ordered Nb0.5Ta0.5VSi2 (Pmmm), under 16 GPa
functional: r²SCAN
density of states within about 0.2 eV of the Fermi level: 0.517 states/eV per atom